{"formula": "CH3C(CH)CH2* + O* -> CH2C(CH)CH2* + OH* on Ru (10-15)", "xc": "harmonic transition-state theory on optB88-vdW//rev-vdW-DF2", "remark": "the same calculation in rev-vdW-DF2 missed its lab check on barriers", "log10 of the forward reaction rate per site in s⁻¹ at unit coverages and 200 °C": -2.9, "log10 of the forward reaction rate per site in s⁻¹ at unit coverages and 300 °C": -0.3, "log10 of the forward reaction rate per site in s⁻¹ at unit coverages and 400 °C": 1.6, "log10(k_rev/s⁻¹) at 300 °C, per site at unit coverages": -2.3}
{"formula": "InGaZnO4", "sg": "P2/m", "case": "vacancy of In next to a vacancy of O, with its cations ordered, on the In site with 6 O neighbours at a mean 2.19 Å and the O site with 3 In + 1 Zn neighbours at a mean 2.12 Å, net spin 2 μB at charge +1 and 1 μB at charge 0", "xc": "DD-r2SCAN", "remark": "one charge is never the lowest (negative U); such values missed their lab check", "ħΩ (charge +1, +1/0 configuration coordinate) [meV]": 25, "reorganisation energy λ for q = 0, starting at the q = +1 equilibrium geometry [eV]": 1.43, "Huang–Rhys factor on the q = 0 potential energy surface, starting from the q = +1 structure": 43, "ħΩ (charge 0, +1/0 configuration coordinate) [meV]": 30, "full width at half maximum of the emission band at 0 K for electron capture at charge +1 [eV]": 0.51}
{"formula": "amorphous SiO2 with 4.1×10¹⁴ OH/cm²", "case": "reaction O-H* + Ru(EtCp)2 → O-Ru(EtCp)* + EtCpH (Ru(EtCp)2 = bis(ethylcyclopentadienyl)ruthenium) at a full inhibitor layer of (dimethylamino)trimethylsilane (bound by SiMe3(NMe2) + H* → SiC3H9* + C2H7N; 2.8 per nm²), less one molecule per cell,, in-plane cell area 1.45 nm², pressure of the gas 10 Pa", "xc": "transition-state theory on HSE06-D3(BJ)//r2SCAN+rVV10", "remark": "not checked against measurements; one patch of a glass that a learned potential made; the slab has a lower form; with estimated vibrations", "Arrhenius E_a of the reaction from the adsorbed state at 250 °C [eV]": 2.83, "decadic logarithm of the rate coefficient in s⁻¹ for reaction out of the adsorbed state at 250 °C": -16.2, "log10(k_rev/s⁻¹) at 250 °C": 3.5, "E_a for desorption of the gaseous product (Arrhenius, 250 °C) [eV]": 1.01, "log10(k_des/s⁻¹) of the gaseous product at 250 °C": 8.0, "log10 of the reaction probability per surface collision at 250 °C": -27.4}
{"formula": "clean monoclinic HfO2(-111) slab", "case": "surface O atom (bonded to 2 Hf, and to C of the adsorbate; 0.1 Å above the adsorbate-free surface's top heavy atom) beside reacted hexafluorobutadiene (split into C4F5 (on Hf and O) and F (on Hf)), surface concentration Γ = 0.76 nm⁻²", "xc": "r2SCAN ΔSCF on r2SCAN+rVV10 geometries", "remark": "its lab check passed, but had no case like this; other products may be lower", "O 1s binding energy (referenced to the vacuum level of the adsorbate-free surface, calibrated to one measured line) [eV]": 537.62, "XPS chemical shift of O 1s from the substrate component [eV]": 2.13, "O 1s BE shift from the substrate line (initial-state part only) [eV]": 1.06, "final-state contribution to the O 1s core-level shift relative to the substrate peak [eV]": 1.07}
{"formula": "2×1-reconstructed silicon (100) surface with each dimer capped by one NH2 and one H, every NH2 at the same end along the row", "case": "reaction N-H* + GaMe3 → N-GaMe2* + CH4 (first ligand exchange), calculated in a cell of 1.18 square nanometers", "xc": "transition-state theory on HSE06-D3(BJ)//r2SCAN+rVV10 with a CCSD(T) cluster correction", "remark": "r2SCAN+rVV10 missed its lab check on barriers", "log10 k for the surface reaction of the adsorbed reactant (k in s⁻¹, 300 °C)": 2.1, "log10 k for the surface reaction of the adsorbed reactant (k in s⁻¹, 400 °C)": 3.9}